First-principles data

r2SCAN run on LiPt in P-6m2, hexagonal finished: ρ = 12.34 g/cm3, E_compound − E_competing phases = -72 meV per atom, cohesive energy (E_coh) = 4.27 eV per atom, DOS at the Fermi level = 0.28 per eV per atom
r2SCAN run on Mo3Al2Si4 in C2, monoclinic finished: lowest formation energy of an A_B + B_A antisite defect pair = 0.04 eV
r2SCAN run on Mg5Ir3O12 in P-62m, hexagonal (remark: the magnetic order is undecided) finished: net magnetization = 0.1 μB per atom
r2SCAN+rVV10 run on Al2Si4O10(O2) in P-1, neutral Al vacancy finished: vacancy-induced Δμ_tot = 3 μB
r2SCAN run on Ir3Si2 in Pnma, orthorhombic finished: formation energy per atom = -0.4 eV per atom
HSE06 run on PtGeTe in P2_13, cubic finished: calculated smallest direct band-gap energy E_g,dir = 0.89 eV
r2SCAN+rVV10 run on ordered Mg0.5Zn0.5Te in P-4m2, tetragonal finished: formation energy per atom = -0.8 eV per atom
r2SCAN+rVV10 run on CuBC4N4 in P-43m, cubic finished: compression modulus = 71 GPa
r2SCAN run on Pr2HgSi2 in P4/mbm, tetragonal, (2 0 1) face finished: work function Φ = 3.5 eV
r2SCAN run on hexagonal delafossite CuScO2, (10-10) face finished: electron affinity at the semilocal level = 2.48 eV, ionization energy (IE) calculated with a semilocal XC functional = 5.06 eV
DD-RSH-CAM, as a correction to r2SCAN+rVV10 run on Ba5Nb4O15 in P-3m1, (0001) surface finished: E_vac − E_VBM (DD-RSH-CAM) = 6.64 eV, DD-RSH-CAM electron affinity = 1.54 eV
r2SCAN run on Fe5AlSi4 in R-3m, rhombohedral finished: ρ = 6.74 g/cm3, cohesive energy (E_coh) = 4.86 eV per atom, DOS at the Fermi level = 0.163 per eV per atom